PBEsol run on Zr3Pt2AuAl3 [P31m], Au_Zr^0, supercell size: 54 atoms finished: D(E) averaged from about 0.4 eV below to about 0.4 eV above EF = 0.533 states/eV per atom
r2SCAN run on NiAu4Cu3Sn4 [Pmmm] finished: D(E) averaged from about 0.4 eV below to about 0.4 eV above EF = 0.359 states/eV per atom